| compound | space group | case | functional | remark | result |
|---|---|---|---|---|---|
| rearranged form of bare monoclinic HfO2(001), then modified (O replaced by 2 Br: 2.8 per nm²) | - | recoil ejection of Br from the surface, kick along the outward normal to the Br atom, which has 1 Br-Hf bond to the surface and is outermost, 1.06 nm² cell at 0 K | r2SCAN molecular dynamics | not checked against measurements | estimated outward kinetic energy of the ejected Br atom after a recoil of 5.896 eV 0.34 eV; estimated outward kinetic energy of the ejected Br atom after a recoil of 7.334 eV 1.83 eV |
| W2C | P-31m | dissolved Re, rich limits set by the pure elements or spontaneous vacancies, ignoring other compounds | RPBE on r2SCAN geometries | not checked against measurements | activation energy for interstitial diffusion at equilibrium under W-rich conditions, referenced to the most stable site 6.15 eV; activation energy for interstitial diffusion at equilibrium under C-rich conditions, referenced to the most stable site 6.20 eV |
| HfZrO4 | Pc | Sr on Hf's site, net spin 2 μB at charge +2 and 1 μB at charge +1 | r2SCAN | the same atoms are lower as another defect; such energies were too low in their lab check | photon energy of vertical emission on electron capture at charge +2, if radiative 3.41 eV |
| Ru(0001)-(2×2)-O (hcp hollow, 1/4 ML) | - | band of the C-H stretch of CH3 bonded to N (the highest in wavenumber of 4 such; one mode per cell) at the reacting site after the step Hf(NMe2)4 → Hf(NMe2)3* + NMe2*, 1.0 nm² supercell | PBEsol | the product may have lower forms | mean internuclear distance r of the bonds taking part in the stretch 1.103 angstrom |
| α-cristobalite SiO₂(101) surface with 4.9 single silanol groups/nm² | - | reaction O-AlMe2* + MeNH2 → O-AlMe(NHMe)* + CH4 (co-reactant's ligand exchange; following O-H* + AlMe3 → O-AlMe2* + CH4; the grafted Al is bonded to one O and one OH of the surface), 1.63 nm² surface cell | HSE06-D3(BJ)//r2SCAN+rVV10 | not checked against measurements | E_rxn at the preferred site among those considered (non-interacting reactants to non-interacting products) -1.18 eV; relative energy of the adsorbed product state before desorption (separated reactants = 0) -0.54 eV |
| B at a subsurface interstitial site of W(100) | - | B: 1.2 at./nm², strongest-binding site ≤ 2.15 Å deep | rev-vdW-DF2 | a host atom moved far off its site | frozen-host frequency of the lowest-lying of the three vibrational modes of the boron atom 392 cm⁻¹; wavenumber ν̃ of the second highest of three localised boron vibrations in a static lattice 538 cm⁻¹; highest of the three B normal-mode frequencies in a rigid host 646 cm⁻¹ |
| amorphous In-Ga-Zn oxide (In:Ga:Zn = 4:1:1) | - | In atom (bonded to 5 O at 2.06 to 2.47 Å), defect-free, quenched sample 5 | HSE06 on r2SCAN geometries | such values missed their lab check, which had only other elements; a learned potential made the glass | quadrupole coupling constant C_Q of ¹¹⁵In 286 MHz |
| a-InGaZnO (In:Ga:Zn = 3:2:1) | - | In atom (neighbours O at 2.10, 2.15, 2.15, 2.17, 2.36 and 2.36 Å; nearest metal Ga at 3.00 Å), defect-free quenched configuration #8 | r2SCAN | not checked against measurements; a learned potential made the glass | initial-state ΔBE(In 1s) vs. the In mean in the defect-free film 0.10 eV |
| CaO(s) | Fm-3m | etch reaction CaO(s) + 2 HCl(g) + TMEDA(g) → CaCl2(TMEDA)(g) + H2O(g) (TMEDA = tetramethylethylenediamine) | ωB97M-V//r2SCAN+rVV10 | only r2SCAN+rVV10 has a lab check's verdict | energy change of the overall reaction per etched atom -1.16 eV |
| silicon carbodiimide nitride | Aea2 | substitutional tin impurity at the carbon site (SnC) | r2SCAN with HSE06 band edges | a further charge may be stable | most positive stable charge state 2 e; lowest stable defect charge state -2 e |
| polar orthorhombic (Pca21) Hf0.5Zr0.5O2 with Mg on 6.25% of the cation sites and Nb on 12.5% of the cation sites | - | stress-free, one quasi-random Hf13Zr13Nb4Mg2O64 cell, uniform polarization reversal with the polar and spacer layers swapping roles | r2SCAN+rVV10 | not checked against measurements | polarization switching barrier 49.6 meV per formula unit; relative energy of the reversed state (initial state = 0, dopants not redistributed) 1.4 meV per formula unit; ½ΔP on switching, c-axis component 53.4 μC/cm² |
| amorphous Ga₂O₃ | - | O atom (bonded to 3 Ga; 2.65 Å from the defect) at an O vacancy (charge +2; the missing O was bonded to 3 Ga; nearest metals Ga at 1.8 Å, Ga at 2.1 Å, Ga at 2.4 Å, Ga at 2.8 Å and Ga at 3.3 Å) | HSE06 on r2SCAN geometries | such values missed their lab check; a learned potential made the glass; the structure isn't a minimum in HSE06; includes a lasting rearrangement of the glass | electric quadrupole coupling constant C_Q of the O-17 nucleus 5.17 MHz |